| crystal | case | functional | remark | ground-state spin multiplicity |
|---|---|---|---|---|
| gaseous MoH2⁻ | anion of: molybdenum dihydride | ωB97M-V//ωB97X-D3(BJ) | - | 6 |
| gaseous NiO(OH)⁻ | anion of: hydroxooxonickel | ωB97M-V//ωB97X-D3(BJ) | - | 3 |
| gaseous Ni(guan)2 | guan: N,N'-diisopropyl-2-dimethylamidoguanidinato | ωB97M-V//PBE0-D3(BJ) | a ground state's spin is unsure | 1 |
| gaseous VEtCl3 | - | ωB97M-V//PBE0-D3(BJ) | - | 2 |
| gaseous GeS | name: germanium monosulfide | ωB97M-V//ωB97X-D3(BJ) | - | 1 |
| gaseous ClO3⁻ | anion of: chlorine trioxide | ωB97M-V//ωB97X-D3(BJ) | - | 1 |
| gaseous Ge(triaz)2 | triaz: 1,3-diisopropyltriazenido | ωB97M-V//PBE0-D3(BJ) | - | 1 |
| gaseous SnH2(iPr)⁻ | anion of: dihydrido(isopropyl)tin | ωB97M-V//ωB97X-D3(BJ) | - | 1 |
| gaseous Mo(MeCp)(CO)2 | name: dicarbonyl(methylcyclopentadienyl)molybdenum | ωB97M-V//ωB97X-D3(BJ) | - | 2 |
| gaseous Zn(OSiH3)⁺ | cation of: (siloxo)zinc | ωB97M-V//ωB97X-D3(BJ) | the ion is at best metastable | 1 |
| gaseous MoOF3 | - | ωB97M-V//PBE0-D3(BJ) | - | 2 |
| gaseous CrCl⁻ | anion of: chromium monochloride | ωB97M-V//ωB97X-D3(BJ) | a ground state's spin is unsure | 7 |